{"compound": "O-site vacancy in amorphous quaternary In–Ga–Zn–O, In:Ga:Zn = 4:1:1", "method": "HSE06 (relaxed in HSE06)", "remark": "a learned potential made the glass; not checked against measurements; the RPA puts such levels lower in energy; some of its traps are shallow in r2SCAN, and may ionise in a larger cell", "standard deviation over samples of the transition level (+2/0, between each charge's most stable site) [eV]": 0.17}
{"compound": "aqueous cleavage of the Ge-Si bond of Ge(OSiH3)2(SiH3)-SiH3 (a cluster model of SiGe under its native oxide) by HF", "system": "3 further explicit waters, etchant at 1 mol/L, associative path", "method": "PBE0-D3(BJ)/SMD//B3LYP-D4", "remark": "this method missed its lab check; ωB97M-V's barriers for Ge and SiGe are far above those from measured etch rates", "Gibbs energy barrier at 25 °C (largest rise from the reactants or any minimum reached first) [kJ/mol]": 154.4, "log10 of the Eyring rate per bond in s⁻¹ (25 °C, 1 mol/L of etchant)": -14.3}
{"compound": "aqueous cleavage of the Si-O bond of Si(CH2SiH3)(OH)2-OSiH3 (a cluster model of a low-k film or a silane's monolayer) by HF2⁻", "system": "3 further explicit waters, etchant at 1 mol/L, associative path", "method": "ωB97M-V/SMD//B3LYP-D4", "remark": "this method missed its lab check; the change with temperature is unreliable; a lower path may exist", "Gibbs energy barrier at 80 °C (largest rise from the reactants or any minimum reached first) [kJ/mol]": 89.6, "log10 of the Eyring rate per bond in s⁻¹ (80 °C, 1 mol/L of etchant)": -0.4}
{"compound": "bare Pt(111)", "system": "one impact of a neutral 6.8 eV Xe atom, incident at 45° from the normal, on a line that passes 1.31 Å from Pt at the top and 1.61 Å from Pt at the top, slab at 0 K, depths below the host's highest atom, negative above it", "method": "r2SCAN molecular dynamics", "remark": "one trajectory, not a mean", "distance from the projectile to its nearest atom (at 1.3 fs) [Å]": 4.45, "distance from the projectile to its nearest atom (at 24 fs) [Å]": 3.84, "distance from the projectile to its nearest atom (at 44.4 fs) [Å]": 3.33, "distance from the projectile to its nearest atom (at 64.8 fs) [Å]": 2.88, "distance from the projectile to its nearest atom (at 85.7 fs) [Å]": 2.53, "distance from the projectile to its nearest atom (at 108.4 fs) [Å]": 2.43}